Q: What does r2SCAN + Landauer transport give for Ni substituting for Cu at the (101)[010] symmetric tilt grain boundary in θ-CuAl₂ (4.34 solute atoms per nm²) (remark: this method missed its lab check on pure metals' clean boundaries; a lower structure of the clean boundary exists; may not be converged)?
A: The added area-specific resistance vs. the undoped boundary is 0.087 fΩ m², the specific resistance is 0.755 fΩ m², the average reflection probability R is 42.5 % and the Landauer conductance per unit area is 0.5621 ×10¹⁵ S/m².

Task: estimate the LAK + Landauer transport result for hydrogen at the Σ5 [001](310) symmetrical tilt grain boundary in fcc iridium (interstitial, 4.28 solute atoms per nm²) (remark: the same calculation in r2SCAN missed its lab check on pure metals' clean boundaries; may not be converged).
Answer: added area-specific resistance vs. the undoped boundary 0.026 fΩ m², specific resistance 0.846 fΩ m², average reflection probability R 63.0 % and Landauer conductance per unit area 0.7450 ×10¹⁵ S/m²

Task: estimate the PBEsol + Landauer transport result for C-decorated Σ3 (111)[11̄0] STGB of BCC Mo (interstitial, 5.82 solute atoms per nm²) (remark: the same calculation in r2SCAN missed its lab check on pure metals' clean boundaries; may not be converged).
Answer: added area-specific resistance vs. the undoped boundary 0.288 fΩ m², specific resistance 1.06 fΩ m², average reflection probability R 57.0 % and Landauer conductance per unit area 0.5376 ×10¹⁵ S/m²

Q: What does r2SCAN + Landauer transport give for B at the Σ3(111)[11̄0] symmetric tilt CTB of fcc Cu (interstitial, 6.02 solute atoms per nm²) (remark: this method missed its lab check on pure metals' clean boundaries; the solute hardly binds there; the solute's site lies off the boundary plane; may not be converged)?
A: The added area-specific resistance vs. the undoped boundary is 0.279 fΩ m², the specific resistance is 0.304 fΩ m², the average reflection probability R is 25.3 % and the Landauer conductance per unit area is 0.8333 ×10¹⁵ S/m².

Task: estimate the PBEsol + Landauer transport result for Sn substituting for Ni at the Σ3 (112)[11̄0] symmetric tilt grain boundary in CsCl-type NiAl (1.24 solute atoms per nm²) (remark: the same calculation in r2SCAN missed its lab check on pure metals' clean boundaries; may not be converged).
Answer: added area-specific resistance vs. the undoped boundary 0.058 fΩ m², specific resistance 0.339 fΩ m², average reflection probability R 26.2 % and Landauer conductance per unit area 0.7748 ×10¹⁵ S/m²

Task: estimate the r2SCAN + Landauer transport result for hydrogen at the Σ5 [001](310) symmetrical tilt grain boundary in fcc rhodium (interstitial, 1.09 solute atoms per nm²) (remark: this method missed its lab check on pure metals' clean boundaries; may not be converged).
Answer: added area-specific resistance vs. the undoped boundary 0.004 fΩ m², specific resistance 0.528 fΩ m², average reflection probability R 55.5 % and Landauer conductance per unit area 1.051 ×10¹⁵ S/m²

Q: What does r2SCAN + Landauer transport give for C solute at the (101̄3)[12̄10] STGB in hcp Ru (interstitial, 2.25 solute atoms per nm²) (remark: this method missed its lab check on pure metals' clean boundaries; may not be converged)?
A: The added area-specific resistance vs. the undoped boundary is 0.025 fΩ m², the specific resistance is 0.343 fΩ m², the average reflection probability R is 37.6 % and the Landauer conductance per unit area is 1.096 ×10¹⁵ S/m².

Q: What does r2SCAN + Landauer transport give for interstitial carbon at the Σ3 (111)[11̄0] symmetric tilt grain boundary in RuAl with the CsCl structure (3.24 solute atoms per nm²) (remark: this method missed its lab check on pure metals' clean boundaries; the solute hardly binds there; the solute's site lies off the boundary plane; the functionals differ widely on the added resistance; may not be converged)?
A: The added area-specific resistance vs. the undoped boundary is 0.040 fΩ m², the specific resistance is 1.55 fΩ m², the average reflection probability R is 68.2 % and the Landauer conductance per unit area is 0.4407 ×10¹⁵ S/m².